Computed values

Ta4CN2 (I4/mmm) by LAK (remark: doubtful: it includes the strain energy of another functional's geometry) -> formation energy -0.82 eV/atom
SnSbF (P-6m2) by PBE+D3(BJ) -> formation energy -0.81 eV/atom
calcium telluride CaTe3 (P4/mmm) by PBEsol -> formation energy -0.76 eV/atom
lanthanum yttrium sulfide (P3m1) by MACE-MPA-0+D3(BJ) (machine-learned potential) -> formation energy -2.20 eV/atom
HfSiC2 (R3m) by PBEsol -> formation energy -0.02 eV/atom
Ru-Co-Ni compound Ru2Co3Ni3 (P4mm) by PBEsol -> formation energy 0.14 eV/atom
Cd2SiGeAs4 (I-4) by WC -> formation energy -0.07 eV/atom
sodium lithium sulfide NaLiS2 (P3m1) by PBEsol -> formation energy -0.87 eV/atom
Au2Ta2P3Cl3 (Amm2) by PBEsol -> formation energy -0.43 eV/atom
strontium calcium hydride SrCaH4 (Pmn21) by PET-OMat-S (machine-learned potential) -> formation energy -0.56 eV/atom
Mg3N2O8 (P21/c) by SevenNet-0 (machine-learned potential) -> formation energy -1.26 eV/atom
tin molybdenum sulfide SnMoS4 (P-3m1) by rev-vdW-DF2 -> formation energy -0.54 eV/atom
Ge7C (R3) by SevenNet-l3i5 (machine-learned potential) -> formation energy 0.33 eV/atom
CoPdNi (P3m1) by PBE (remark: doubtful: it includes the strain energy of another functional's geometry) -> formation energy 0.09 eV/atom
In4AlGaPAs5 (Cm) by PET-MAD-S 1.6 (machine-learned potential) -> formation energy -0.42 eV/atom
Si3GeO8 (Pmmm) by PBEsol -> formation energy -2.47 eV/atom